Calculated properties

Rb2S3 in Cmc21, +1% biaxial strain in the (100) plane, other dimensions held | DFT (PBE) | average electron effective mass: 0.67 mₑ
Sn₅MgO₆ in Pm, No. 6, at 2.5 GPa | r²SCAN+D3(BJ) | average electron effective mass: 0.47 mₑ
ScN in P6₃/mmc, No. 194, shear strain of +2.25% between the [0001] and [1-100] directions | vdW-DF-cx | average electron effective mass: 0.35 mₑ
Y2HfGeO7 in Cm | DFT (PBEsol) | average electron effective mass: 0.47 mₑ
B20 RuSi | DFT (PBEsol) (remark: doubtful: the gap is so narrow that the bands may be inverted) | average electron effective mass: 0.94 mₑ
ZnSnO₂ in P4mm, No. 99 | PBE+D3 (remark: doubtful) | average electron effective mass: 0.32 mₑ
MoWO₆ in P2₁, No. 4, (001) in-plane biaxial strain of -3% | DFT (r2SCAN) (remark: doubtful) | average electron effective mass: 0.40 mₑ
AlGa₂LuSe₆ in R3, No. 146 | DFT (r2SCAN) | average electron effective mass: 0.12 mₑ
Al₂Ga₄P₅Sb in Cm, No. 8, (010) in-plane biaxial strain of -1.6% | DFT (PBEsol) | average electron effective mass: 0.39 mₑ
21R-SiC | PBE+D3 | average electron effective mass: 0.52 mₑ; vs observed: SiC (α, wurtzite, P63mc): electron mass 0.6 m_e
SrPbSc4O8 in Amm2 | DFT (r2SCAN) | average electron effective mass: 0.90 mₑ
HfZr2SiO8 in Cm, on the lattice of HfZr2TiO8 | DFT (r2SCAN) (remark: doubtful) | average electron effective mass: 2.47 mₑ